Calculated properties

We ran PET-OMat-S (machine-learned potential) on a (100)-oriented surface of Si2CGe in Pmn21, no. 31 (film thickness 5.1 Å) and found that its surface energy γ is 1.19 J m-2.
When the (100) surface of PdNiSi2 in Pmn21 (10.2 Å film) is calculated with DFT (PBEsol), the surface energy γ is 1.79 J m-2.
We ran SevenNet-0 (machine-learned potential) on a (100)-oriented surface of Bi2Se3 in Pnma, no. 62 (film thickness 5.8 Å) and found that its surface energy γ is 0.02 J m-2.
Measurements on Al2O3 (phase not stated) find a mean surface energy of 0.905 J/m² (face). When a (100)-oriented surface of theta-Al2O3 (film thickness 22.7 Å) is calculated with DFT-LDA, the surface energy γ is 0.90 J m-2.